{"formula": "hydroxylated α-cristobalite SiO2(101) (4.9 single silanols/nm²)", "case": "reaction aniline → NHPh* + H* (by N-H scission, opening one of the surface's Si-O bonds), 1.63 nm² supercell", "xc": "r2SCAN+rVV10", "remark": "this method missed its lab check on barriers", "activation barrier (from the adsorbed state) [eV]": 2.11, "transition-state energy (relative to the separated reactants) [eV]": 1.26}
{"formula": "Si(100)-(2×1) with two H per dimer, one on each dimer atom", "case": "reaction Si-H* + MoCp2H2 → Si-MoH2(C5H5)* + CpH (MoCp2H2 = bis(cyclopentadienyl)dihydridomolybdenum), 1.18 nm² supercell", "xc": "rev-vdW-DF2//r2SCAN+rVV10", "remark": "r2SCAN+rVV10 missed its lab check on barriers; a higher saddle may lie on the way; a lower path may exist", "activation barrier (from the adsorbed state) [eV]": 1.42, "transition-state energy (relative to the separated reactants) [eV]": 0.94}